First-principles data

Crystal  Symmetry  Case  Functional  Remark  Result
monoclinic ordered Mg0.5Cd0.5Se  Cm  external pressure of 1 GPa  DFT-PBEsol  -  average volume per atom 27 Å^3/atom
cubic CaCu4In intermetallic  F-43m  under uniaxial strain of +1.5% in the [001] direction  DFT-r2SCAN  without LO-TO splitting  highest-frequency Γ mode without LO–TO splitting 246 1/cm
hexagonal strontium gold arsenide (SrAuAs)  P6_3/mmc  constrained to the SrAgAs lattice  DFT-PBEsol  doubtful: differences from other cells or methods may come from unequal k-meshes, smearings or other settings  lowest optical phonon frequency at Γ (imaginary shown as negative) 50.79 1/cm
orthorhombic barium strontium oxide (Ba2SrO3)  Cmcm  -  PET-OMat-S (machine-learned potential)  -  average volume per atom 20 Å^3/atom
tetragonal MnFe2Co3 intermetallic  P4/mmm  -  DFT-r2SCAN  -  formation enthalpy -0.2 eV per atom
trigonal MoSiGe  P3_212  under biaxial strain of +0.75% in the (0001) plane  DFT-HSE06  -  theoretical E_gap 0.5 eV
tetragonal rubidium sodium tantalum selenide (RbNa2TaSe4)  I-42m  -  r2SCAN+D3(BJ)  -  CBM effective mass 1.04 mₑ
LaRuCuB2  I-4m2  -  PBEsol+DMFT  -  maximum PM-phase persistent d-shell moment 0.079 μB; maximum instantaneous local moment of a d shell 1.490 μB; m*/m_band 1.029
tetragonal rubidium zinc tin telluride (Rb2ZnSnTe4)  I-42m  -  DFT-PBEsol  -  lowest optical phonon frequency at Γ (imaginary shown as negative) 42.30 1/cm
tetragonal ordered AlP0.6As0.4  I-4m2  -  DFT-PBEsol  -  static dielectric constant ε_0 11
YHfPt4Ga2  P-6m2  -  PET-OMat-S (machine-learned potential)  -  lowest optical phonon frequency at Γ (imaginary shown as negative) 56.56 1/cm
YRu2P2  I4/mmm  -  optB88-vdW  -  average DOS within approximately ±0.2 eV of the Fermi level 0.398 states/eV per atom